Within HSE06, the Sc6PtCu5(010) surface [Cmmm] (film thickness 13.6 Å) is found to have a DOS near EF (about ±0.2 eV) of 0.548 states/eV per atom. BeCdSSe [P3m1] was studied in HSE06, where its calculated largest energy gap near the Fermi level equals 2.046 eV and its calculated occupied-unoccupied gap equals 2.046 eV. Within HSE06, YSc4 [I4/mmm] (remark: doubtful: it includes the strain energy of another functional's geometry) is found to have a heat of formation of 0.09 eV per atom. Within PBEsol, a Cd atom occupying a Sc lattice site (site 2 of 3) in Y2Sc3AlN6 [C2] (1/9 substitution) is found to have a ΔE_sub of 5.60 eV.